Simulation summary

compound  case  theory  remark  mean energy of the second-lowest majority-spin Ce f level in the conduction band (above the valence band edge) [eV]  bottom of the second-lowest majority-spin Ce f level in the conduction band (above the valence band edge) [eV]  top of the second-lowest majority-spin Ce f level in the conduction band (above the valence band edge) [eV]  filling of the second-lowest majority-spin Ce f level in the conduction band [%]  share on Ce of the second-lowest majority-spin Ce f level in the conduction band [%]
Zn₂SnO₄ (P₄₁₂₂), with 6.25% of Zn replaced by Ce (1.5 × 10^21 cm^-3)  ordered array of neutral impurities, 4 nearest-neighbor O, pure host's r2SCAN lattice, local symmetry 2, spin-orbit coupling neglected  LAK on r2SCAN geometries  not checked against measurements  4.40  4.17  4.52  0.0  90